Calculated properties

Compound; Space group; Case; Functional; Remark; Result
MgYAu2; P4/mmm; -; PBEsol; doubtful; "density of electronic states g(E) within roughly 0.2 eV on either side of the Fermi level 0.502 states/eV per atom; average Fermi velocity 6.530 10⁵ m/s"
Mg2HfPt3; P-3m1; (10-10) surface, 3.9 Å film; r2SCAN; doubtful; density of electronic states g(E) within roughly 0.2 eV on either side of the Fermi level 0.231 states/eV per atom
SrGa2S4; I422; -; LDA; -; "elastic stiffness constant C33 127.8 GPa; elastic stiffness constant C44 28.37 GPa; largest normal-mode wavenumber at the simulation cell's Brillouin-zone center 402.2 cm-1; ν (Hill average) 0.251; longitudinal sound speed in the polycrystalline material 4.727 km s⁻¹; polycrystalline transverse sound velocity 2.727 km s⁻¹"
SrCuF4; I4/mcm; neutral fluorine vacancy (V_{F}), calculated in a cell of 24 atoms; r2SCAN; -; "average nearest-neighbor outward relaxation at the defect site -0.002 Å; max. displacement of host atoms 0.402 Å"
SnZrNb2S8; P3m1; neutral niobium vacancy (V_{Nb}) (site 1 of 2), calculated in a cell of 48 atoms; r2SCAN+D3(BJ)-ATM; -; density of electronic states g(E) within roughly 0.4 eV on either side of the Fermi level 0.275 states/eV per atom
ordered TlBr0.8I0.2; I4/mmm; (1 1 0) slab, film 13.3 angstroms in thickness; PBEsol; -; E_surf 0.07 J m⁻²
Hf2Au2In; P42/mnm; Pb substituting for In, 1 in 8; r2SCAN+SOC; doubtful: it includes the strain energy of another functional's geometry; substitution energy 0.95 eV
CaTlTeI; R3m; sheet, 1 layer; LDA; -; calculated smallest valence-to-conduction band gap at the same k-point 2.521 eV